First-principles data

compound & symmetry & case & functional & remark & result \\
\hline
F + As system (two neutral atoms in free space) & - & lowest state found, head-on (180° c.m. scattering), c.m. energies & scalar-relativistic LDA & not checked against measurements & classical turning point at 1 eV 1.296 angstrom; classical turning point at 3 eV 1.256 angstrom; classical turning point at 10 eV 1.163 angstrom; classical turning point at 30 eV 1.025 angstrom; classical turning point at 100 eV 0.831 angstrom; classical turning point at 300 eV 0.624 angstrom \\
the product complex of the gas-phase protolysis HfF4 + HI → HfF3I + HF & - & singlet & ωB97X-D3(BJ) & - & scissile Hf–F bond distance 2.42 angstrom; Mayer bond order of the Hf–F bond broken in the reaction 0.22; scissile H–I bond distance 2.56 angstrom; Mayer bond order of the H–I bond broken in the reaction 0.09; distance between the Hf and I atoms that become bonded in the reaction 2.74 angstrom; Hf-I MBO (bond formed on reaction) 0.90 \\
InGaZnO4 quenched into the amorphous state at 270 K ps⁻¹ & - & O atom (bonded to 2 In and 2 Ga; 3.72 Å from the defect) at interstitial H (charge -1; as a hydroxyl; nearest metals Ga at 2.5 Å, Zn at 2.6 Å, Zn at 2.7 Å, In at 2.7 Å and Zn at 2.8 Å) & HSE06 on r2SCAN geometries & such values missed their lab check; a learned potential made the glass; it may ionize in a larger cell; metals trap two of the electrons, and in HSE06 such forms are almost never as stable as charge +1; includes a lasting rearrangement of the glass & oxygen-17 quadrupolar coupling C_Q 4.42 MHz \\
Li + Ga system (two neutral atoms in free space) & - & unrestricted formalism, lowest electronic state obtained & scalar-relativistic r2SCAN & - & ⟨S^2⟩ at 2.2 Å separation 2.01 \\
regular Si-O bond near the interface of nitrided SiO2 on 4H-SiC(11-20) & - & 0.7 Å into the amorphous SiO2 from interface 1, total charge 0, reaction: Si-O + H2 → Si-H + H-O & r²SCAN & one path at one site in one model; not checked against measurements & energy of the reaction-path starting point relative to the neutral site and H2 at infinite separation 0.21 eV; ΔETS vs. neutral site + H2(g) 2.67 eV; EFS − E(site⁰) − E(H2, gas) 2.11 eV \\
monoclinic ZrO2 & - & substitutional Ru impurity at the Zr site (Ru_Zr), spin state with total moment 0 μB for defect charge -2 and 1 μB for defect charge -3 & r²SCAN & a lower electronic state was found; one charge is never the lowest (negative U); one vibration describes it poorly; one charge would lose its carrier to a band; the host also self-traps holes; such barriers missed their lab check, and real ones can be far lower & ΔEb for hole capture, q = -3 (classical, from potential energy curves along the configuration coordinate) 1.80 eV \\
clean (110) facet of W & - & reaction acetone → C3H5O* + H* (by C-H scission), supercell area of 1.13 nm² & rev-vdW-DF2//r2SCAN+rVV10 & not checked against measurements & ΔE, separated reactants → adsorbed products, annealed surface -2.45 eV \\
amorphous Al2O3 surface with an OH density of 7.2 nm⁻² & - & ethanol adsorbed, in-plane cell area 1.11 nm², pressure of the gas 10 Pa & transition-state theory on HSE06-D3(BJ)//r2SCAN+rVV10 & not checked against measurements; one patch of a glass that a learned potential made; the slab has a lower form & log10 of the equilibrium site occupancy (fraction of sites) by the intact molecule at 250 °C, neglecting reactions -3.4 \\
electron-attachment-induced cleavage of vapor-phase RhO(OH)2 into neutral Rh(OH)2 and the atomic oxygen anion & - & - & PBE0-D3(BJ)//ωB97X-D3(BJ) & not checked against measurements & thermodynamic energy threshold E_thr at 0 K 2.40 eV \\
Na + Te system (two neutral atoms in free space) & - & unrestricted formalism, lowest electronic state obtained & scalar-relativistic PBE0 & unlike r2SCAN's & N↑ − N↓ at 0.3 Å separation 1 \\
gas-phase dissociative ionization e⁻ + CF3CF=CHF → CHF=CF + CF3⁺ + 2 e⁻ & - & parent molecule: (Z)-1,2,3,3,3-pentafluoropropene & r2SCAN-D4//ωB97X-D3(BJ) & - & thermodynamic energy threshold E_thr at 0 K 13.47 eV \\
HCOOH adsorbed on Cl-terminated Si(100)-(2×1) with one Cl per dimer atom & - & adsorbed as the whole molecule, 0.85 per square nanometre & RPBE-D3//r2SCAN+rVV10 & not checked against measurements; at best metastable, as a reacted form is lower in r2SCAN+rVV10 & energy of adsorption, negative when adsorption is favorable -0.18 eV \\
6-atom Cu cluster on β-Si3N4(0001) with 6.0 Si-H and 6.0 NH per nm² & - & no chemical reaction with the support & r2SCAN+rVV10 & this method missed its lab check; rests on an intact structure that is metastable against reacting with the surface; the flat form isn't level & energy of the heaped or upright form less the flat-lying form -0.77 eV \\
Ti & P6_3/mmc & CTB on (10-12) & PBEsol on r2SCAN geometries & not checked against measurements & planar fault energy 337 mJ/m² \\
adsorbed Sb atom (Sb_ad) on free-standing monolayer 1T-SnSe2 & - & - & dielectric-dependent range-separated hybrid r2SCAN & a further charge may be stable & charge state with the lowest formation energy at midgap EF 1 e; stable charge state, max. 2 e; most negative stable charge state 0.00 e \\
wurtzite Al0.83Sc0.17N containing 2.08 at.% gadolinium relative to total cations & - & single-domain, fully relaxed Al39Sc8GdN48 supercell, one special quasi-random structure & r²SCAN & the same calculation in r2SCAN+rVV10 missed its lab check & piezoelectric charge coefficient (d33) 10.0 pm/V; piezoelectric charge coefficient (d31) -3.9 pm/V; piezoelectric charge coefficient (d15) -2.9 pm/V; effective piezoelectric coefficient d33,f of a clamped film along c 6.60 pm/V \\
ion-pair production in the gas phase (e + CuF(NH2) → Cu(NH2)⁺ + F⁻ + e) & - & - & ωB97M-V//ωB97X-D3(BJ) & not checked against measurements; the double hybrid and the other functionals disagree & thermodynamic energy threshold E_thr at 0 K 8.76 eV \\
step H2O* + F* → HF* + OH* on Mo(110) with a preadsorbed F coverage of 10.7 nm⁻² & - & A = 1.12 nm² & harmonic transition-state theory on rev-vdW-DF2 & this method missed its lab check on clean surfaces' barriers; an adsorbed state may be short-lived; the layer has a lower arrangement that the search missed; the layer rearranges into a higher form than its reference, and a lower one may exist & lg(k_rev/s⁻¹) at 300 °C, site-normalised, unit coverages 10.0 \\
dimethylamine, (CH3)2NH, on the bare Ru (0001) face & - & adsorbed as the whole molecule, 0.99 per square nanometre & r2SCAN+rVV10 & - & deformation energy of the surface 0.06 eV; energy cost of distorting the adsorbate from its free geometry to its adsorbed geometry 0.03 eV; ΔE_int of the deformed adsorbate and slab -1.69 eV; non-local van der Waals contribution to the adsorption energy -0.40 eV \\
amorphous indium gallium zinc oxide with an atomic ratio of In:Ga:Zn = 2:2:1 & - & O atom (bonded to 2 In and 1 Ga; 1.73 Å from the defect) at interstitial H (charge +1; as a hydroxyl; nearest metals Ga at 2.2 Å, Ga at 2.5 Å, Ga at 2.7 Å, In at 2.8 Å and Ga at 3.3 Å) & r²SCAN & such values missed their lab check; a learned potential made the glass & oxygen-17 quadrupolar coupling C_Q 3.63 MHz; EFG tensor asymmetry 0.56 \\
amorphous indium gallium zinc oxide with an atomic ratio of In:Ga:Zn = 1:1:2 & - & In atom (bonded to 6 O at 2.10 to 2.28 Å) (the higher in coupling of 2 such), quenched, defect-free, sample ID 6 & r2SCAN with semicore states & such values missed their lab check, which had only other elements; a learned potential made the glass & C_Q (e²qQ/h) of ¹¹⁵In 98 MHz \\
Mo(CO)6 on unpassivated Cu2O(111) & - & adsorbed as the whole molecule, 0.81 per square nanometre & ωB97M-V//r2SCAN+rVV10 & not checked against measurements; partly dissociated, with a bond stretched by over 18%; a bond of the surface opens & energy of adsorption, negative when adsorption is favorable -0.72 eV \\
monoclinic HfO2 & P21/c & N on O's site next to interstitial H, charge +1, spin 1/2, on the O site with 3 Hf at a mean 2.08 Å, about C1 symmetry, nucleus: O with 3 Hf at 2.05 to 2.16 Å, 2.5 Å from the atom with the most spin & HSE & this charge is never the stable one & isotropic ¹⁷O hyperfine constant A_iso -22.2 MHz; anisotropic part b of the ¹⁷O hyperfine interaction (A∥ = a_iso + 2b) -17.3 MHz; net spin within the atom's Voronoi cell 0.101 electrons; s contribution to the site's PAW-sphere spin magnetisation 0.003 electrons; l = 1 component of the spin population in the atom's PAW sphere 0.088 electrons \\
beta-Ga2O3 & - & substitutional F impurity at the O site (F_O), Cs-symmetric center with net charge +1 at a 3-coordinated oxygen position & PBEsol at r2SCAN's lattice & - & length of the shortest F–Ga bond at the defect center 1.939 angstrom \\